Crystal	Symmetry	System	Method	Remark	Result
In₂Zr	#141	-	r2SCAN meta-GGA	-	mean atomic volume 22.1 Å3/atom
Au₃Lu₃Sb₄	#220	-	r2SCAN meta-GGA	-	E_form -0.79 eV atom⁻¹
NiSiSe	#29	-	DD-r²SCANH with spin-orbit coupling	-	excess of the smallest direct bandgap over the fundamental bandgap at the DD-r2SCANH level 0.39 eV
YMg4Zr4	I4/mmm	spin-orbit: if heavy	isotropic Eliashberg theory in r²SCAN	-	isotropic Eliashberg Tc 3.1 K
Mo3O6F2	P2/m	wavelength: 555, thickness: 200	r2SCAN meta-GGA	-	variation of reflectance R with polarisation at 555 nm 15 points
BaPtC₄N₄	#124	-	the Bethe-Salpeter equation (on r²SCAN's bands)	-	lowest singlet exciton binding energy from the Bethe–Salpeter equation 1.245 eV; energy offset ΔE of the lowest optically bright exciton from the lowest singlet state 0.000 meV; E(first non-dark singlet) − E(S1) 0.000 meV; total oscillator strength f_tot of the first bright exciton 1.00 per nm³; f_osc (first bright exciton, optimal polarization) 3.0 per nm³; ΔEST 297.3 meV
CrN₂	#187	-	r2SCAN meta-GGA	-	modulus of rigidity 253 GPa; E 610 GPa
Zn5SeS4	I-4	temperature: 300	r2SCAN meta-GGA	-	lattice contribution to the c-axis thermal conductivity at 300 K from Boltzmann transport theory at the r2SCAN level 22.22 W/(m·K)
Al₇Ir₈Mg	#166	-	the bands' velocities (r²SCAN, with PBEsol's spin-orbit correction)	-	plasma energy ħω_p (r2SCAN) 4.17 eV
Sn₃Li₈Na₄Sb	#160	-	r2SCAN meta-GGA	-	ratio of the second-largest to the largest principal plasma energy 1; solar absorption efficiency of a flat surface 61 %; visible light transmittance of a film 10 nm thick 45 %; plasmonic quality factor −ε1/ε2 at 633 nm 0.00; optical reflectivity at a wavelength of 633 nm 32 %; variation of reflectance R with polarisation at 633 nm 27 points
Tc₂TiSb	#225	-	DFT (PBEsol)	-	E_form -0.36 eV atom⁻¹
AlF₃	#182	-	r2SCAN meta-GGA	without LO-TO splitting	highest Γ-point phonon frequency 643 cm⁻¹